| Compound | Case | Method | Remark | Net Ir growth per cycle (300 °C) [atoms/nm²] | Net Ir growth per cycle (400 °C) [atoms/nm²] |
|---|---|---|---|---|---|
| Ir grown on Ir(211) by thermal ALD from alternating exposures to (MeCp)Ir(cod) and O3 | doses: 10 Pa for 2 s then 100 Pa for 10 s, with 5 s purges, cod: 1,5-cyclooctadiene | a mean-field microkinetic model on r²SCAN+rVV10//rev-vdW-DF2 (worse than guessing on published processes) | this model missed its lab check; every site acts as a step edge in the model; the precursor already loosens a ligand as it lands; the model has no sink for the precursor's carbon, so any that stays limits growth; saturation is unsure, as dense layers rebuild the surface; self-limited growth | 1.6 | 1.5 |